DFT results

Calculations on amorphous Si59H26N15 at 2.456 g/cm³ with r2SCAN+rVV10 (remark: a learned potential made the glass) yield an elastic modulus of 115 GPa, a CN_avg of 3.80, a bond length (mean) of 2.119 Å, a formation energy per atom of -0.0791 eV per atom and a hydrostatic pressure of 6.1 GPa.
With r²SCAN, we obtain for non-crystalline Hf21.3Si6.9Al6.2O65.6 (remark: a learned potential made the glass) a static relative permittivity εr of 14.3.
Calculations on amorphous Sn62Al38 oxide with r2SCAN with HSE06's shift (remark: a learned potential made the glass) yield a computed Tauc-plot optical bandgap of 2.78 eV and a refractive index at 633 nm of 1.954.
Calculations on non-crystalline gallium-germanium-selenium (8 at.% Ga, 7 at.% Ge and 85 at.% Se) with r2SCAN with HSE06's shift (remark: a learned potential made the glass) yield a refractive index at 1550 nm of 2.639.
With r2SCAN+rVV10, we obtain for non-crystalline AsSb2Te2 (remark: a learned potential made the glass) a volumetric mass density of 5.831 g cm⁻³, an elastic modulus of 24.7 GPa, a CN_avg of 2.76, a bond length (mean) of 2.810 Å and a formation energy per atom of 0.0546 eV per atom.
Calculations on non-crystalline Hf20Zr7.9La6.5O65.6 with r²SCAN (remark: a learned potential made the glass) yield a static relative permittivity εr of 21.5.
With r2SCAN with HSE06's shift, we obtain for amorphous Ge11Si5Te84 (remark: a learned potential made the glass; this method failed a lab check: Tauc gap, between like materials) a computed Tauc-plot optical bandgap of 0.744 eV.
With r²SCAN, we obtain for amorphous Si61Mg32Ti7 oxide (remark: a learned potential made the glass) a static relative permittivity εr of 5.95.
Calculations on non-crystalline Zr26.1Y14.7O29.6N29.6 with r2SCAN+rVV10 (remark: a learned potential made the glass) yield a volumetric mass density of 5.331 g cm⁻³, an elastic modulus of 125 GPa, a mean cation coordination number of 5.72, a bond length (mean) of 2.216 Å and a formation energy per atom of -2.67 eV per atom.
Calculations on non-crystalline Si27.7Zr8.4Y4O23.4N36.5 with r2SCAN+rVV10 (remark: a learned potential made the glass) yield a volumetric mass density of 3.738 g cm⁻³, an elastic modulus of 163 GPa, a mean cation coordination number of 4.61, a bond length (mean) of 1.923 Å and a formation energy per atom of -1.97 eV per atom.
With r²SCAN, we obtain for amorphous cobalt-boron (81 at.% Co and 19 at.% B) (remark: a learned potential made the glass) a volumetric mass density of 8.410 g cm⁻³, a CN_avg of 12.2, a bond length (mean) of 2.405 Å and a formation energy per atom of 0.0444 eV per atom.
Calculations on non-crystalline Si31.9Al1.7O66.4 with a learned potential yield a volumetric mass density of 2.218 g cm⁻³, a number of atoms per unit volume of 66.64 atoms/nm³ and a mean cation coordination number of 3.993.